the Ta-Ni-Al compound Ta$_6$NiAl in Pm$\bar{3}$ was studied in PBEsol, where its formation energy per atom equals -0.1 eV atom⁻¹. Within rVV10, C$_{30}$H$_{36}$Br$_2$N$_2$S$_4$ in P$\bar{1}$ is found to have a formation energy per atom of -0.1 eV atom⁻¹. Within PET-OMat-S (machine-learned potential), the Zr-Nb-Ga compound Zr$_4$NbGa$_3$ in I4/mmm is found to have a formation energy per atom of -0.4 eV atom⁻¹. Within r2SCAN+SOC, GaIn$_2$BAs$_4$ in I$\bar{4}$2m (remark: doubtful: it includes the strain energy of another functional's geometry) is found to have a formation energy per atom of -0.2 eV atom⁻¹. ReW$_2$S$_2$Se$_4$ in P3m1, no. 156 was studied in optB88-vdW (remark: doubtful: it includes the strain energy of another functional's geometry), where its formation energy per atom equals -0.5 eV atom⁻¹. Fe$_5$Ga$_4$Si (iron gallium silicide) in P4/mmm was studied in PET-OMat-S (machine-learned potential), where its formation energy per atom equals -0.1 eV atom⁻¹. PbHg$_4$S$_5$ (lead mercury sulfide) in I$\bar{4}$m2 was studied in SCAN (remark: doubtful: it includes the strain energy of another functional's geometry), where its formation energy per atom equals -0.2 eV atom⁻¹. Within r2SCAN, Al$_7$InP$_2$As$_6$ in Pm is found to have a formation energy per atom of -0.6 eV atom⁻¹. HgZn$_6$S$_7$ (mercury zinc sulfide) in R3m was studied in PBEsol, where its formation energy per atom equals -0.7 eV atom⁻¹. Within AM05, the Ta-V-Fe compound Ta$_2$VFe$_3$ in P6$_3$/mmc (remark: doubtful: it includes the strain energy of another functional's geometry) is found to have a formation energy per atom of -0.2 eV atom⁻¹. Within MS-B86bl, the Ba-Pd compound Ba$_4$Pd in Pm$\bar{3}$m is found to have a formation energy per atom of -0.2 eV atom⁻¹. Pb$_2$Sr$_3$Ba$_3$SbGe$_3$ in C2 was studied in r2SCAN, where its formation energy per atom equals -0.7 eV atom⁻¹. the Ru-Al-Co compound Ru$_3$AlCo$_3$ in R3m was studied in PET-OMat-S (machine-learned potential) (remark: not the ground state), where its formation energy per atom equals 0.1 eV atom⁻¹. Within SevenNet-0 (machine-learned potential), CaLaFe$_4$Ge$_4$ (calcium lanthanum iron germanide) in P4/mmm is found to have a formation energy per atom of -0.4 eV atom⁻¹. V$_4$C$_2$SnGe in P$\bar{6}$m2 was studied in SCAN (remark: doubtful: it includes the strain energy of another functional's geometry), where its formation energy per atom equals -0.5 eV atom⁻¹. Within PET-OMat-S (machine-learned potential), RuPd$_3$Ir$_2$Si$_3$ (ruthenium palladium iridium silicide) in Cm is found to have a formation energy per atom of -0.5 eV atom⁻¹.